Computed values

We ran optB88-vdW on a neutral oxygen monovacancy (V_O) (next to 2 Hf and 1 Nb) in orthorhombic TiHf₂NbO₈ (space group No. 47) (36-atom supercell, referenced to the pure elements) (remark: doubtful: it includes the strain energy of another functional's geometry) and found that its formation enthalpy is 6.75 eV.

We ran MACE-MPA-0+D3(BJ) (machine-learned potential) on a neutral indium monovacancy (V_In) (site 1 of 3) in trigonal In₃GaTe₄ (space group No. 156) (32-atom supercell, referenced to the pure elements) and found that its formation enthalpy is 1.81 eV.

We ran SevenNet-0 (machine-learned potential) on neutral zirconium on the germanium site (Zr_Ge) in tetragonal HfZrGe₂O₈ (space group No. 89) (24-atom supercell, referenced to the pure elements) and found that its formation enthalpy is -4.33 eV.

We ran SevenNet-l3i5 (machine-learned potential) on a neutral O vacancy in BNbO4 (space group I41/amd) (36-atom cell, from the pure elements) and found that its formation enthalpy is 4.34 eV.

When a neutral aluminum monovacancy (v_Al) in V₂AlC MAX phase (space group No. 194) (32-atom supercell, referenced to the pure elements) is calculated with r²SCAN, the formation enthalpy is 3.16 eV.

We ran PBEsol on a neutral germanium monovacancy (V_Ge) in trigonal GeSi₂C₂Sn (space group No. 156) (24-atom supercell, referenced to the pure elements) and found that its formation enthalpy is 0.73 eV.

We ran r2SCAN+SOC on a neutral zirconium monovacancy (V_Zr) in tetragonal HfZrCN (space group No. 123) (32-atom supercell, referenced to the pure elements) (remark: doubtful: it includes the strain energy of another functional's geometry) and found that its formation enthalpy is 6.07 eV.

When a neutral Rb vacancy in Rb2CaZnF6 (space group P4/mmm) (30-atom cell, from the pure elements) is calculated with PBEsol+D3 (remark: doubtful: it includes the strain energy of another functional's geometry), the formation enthalpy is 7.17 eV.

We ran PBE+rVV10L on a neutral gallium monovacancy (V_Ga) in hexagonal GaNbC₂ (space group No. 186) (32-atom supercell, referenced to the pure elements) (remark: doubtful: it includes the strain energy of another functional's geometry) and found that its formation enthalpy is 4.63 eV.

We ran LDA on neutral scandium on the indium site (Sc_In) (site 2 of 2) in monoclinic ScInN₂ (space group No. 10) (24-atom supercell, referenced to the pure elements) (remark: doubtful: it includes the strain energy of another functional's geometry) and found that its formation enthalpy is -4.42 eV.

When a neutral interstitial lithium atom (Liᵢ) in clausthalite (PbSe) (32-atom supercell, referenced to the pure elements) is calculated with MS2 (remark: doubtful: it includes the strain energy of another functional's geometry), the formation enthalpy is -0.39 eV.

We ran r²SCAN on a neutral niobium monovacancy (v_Nb) (3-fold site) in rhombohedral TaNb₂VC₃ (space group No. 160) (28-atom supercell, referenced to the pure elements) and found that its formation enthalpy is 3.94 eV.

We ran PBE+D3(BJ) on neutral selenium on the tin site (Se_Sn) in a sheet of SnSe₂ (supercell size: 36 atoms, chemical potential limit: Sn-rich) (remark: doubtful: it includes the strain energy of another functional's geometry) and found that its formation enthalpy is 2.12 eV.

We ran PBEsol on a neutral Ca interstitial in CaMgHf2P4 (space group P4/mmm) (32-atom cell, from the pure elements) (remark: doubtful: it includes the strain energy of another functional's geometry) and found that its formation enthalpy is 0.55 eV.

When a neutral platinum monovacancy (V_Pt) in orthorhombic PtSi (space group No. 62) ((001) biaxial strain ε = -2%, 32-atom cell, Pt-rich limit) is calculated with PBEsol, the formation enthalpy is 1.41 eV.

When neutral bismuth on the antimony site (Bi_Sb) (site 3 of 3) in triclinic BiSbTe₃ (space group No. 1) (30-atom supercell, referenced to the pure elements) is calculated with PET-MAD-S 1.6+D3(BJ) (machine-learned potential), the formation enthalpy is -0.33 eV.

When a neutral indium monovacancy (V_In) (next to 4 P) in tetragonal In₅P₄Sb (space group No. 82) (30-atom supercell, referenced to the pure elements) is calculated with MACE-MPA-0+D3(BJ) (machine-learned potential), the formation enthalpy is 2.73 eV.

When a neutral Li interstitial in Mg3Sb2 (space group P-3m1) (45-atom cell, Mg-rich) is calculated with PBE (remark: doubtful: it includes the strain energy of another functional's geometry), the formation enthalpy is 0.10 eV.

When a neutral N vacancy in Al2NP (space group P3m1) (36-atom cell, from the pure elements) is calculated with PET-OMat-S (machine-learned potential), the formation enthalpy is 3.31 eV.

We ran MACE-MPA-0 (machine-learned potential) on a neutral copper monovacancy (V_Cu) in trigonal Cu₂Al₃ (space group No. 164) (supercell size: 30 atoms, chemical potential limit: Cu-rich) and found that its formation enthalpy is 0.68 eV.

When a neutral boron monovacancy (V_B) in cubic ThB₆ (space group No. 221) (supercell size: 28 atoms, chemical potential limit: B-rich) is calculated with MS2 (remark: doubtful: it includes the strain energy of another functional's geometry), the formation enthalpy is 1.99 eV.

We ran r²SCAN on a neutral O vacancy (site 5 of 8) in CdZn3O4 (space group Cm) (32-atom cell, from the pure elements) (remark: doubtful: it includes the strain energy of another functional's geometry) and found that its formation enthalpy is 4.37 eV.

We ran SevenNet-l3i5 (machine-learned potential) on neutral bismuth on the tellurium site (Bi_Te) (site 3 of 3) in tsumoite (BiTe) (supercell size: 36 atoms, chemical potential limit: Te-rich) (remark: doubtful: it includes the strain energy of another functional's geometry) and found that its formation enthalpy is 1.20 eV.

We ran PBEsol on a neutral germanium monovacancy (V_Ge) (site 6 of 7) in orthorhombic Ge₇Sn (space group No. 31) (supercell size: 32 atoms, chemical potential limit: Ge-rich) and found that its formation enthalpy is 2.00 eV.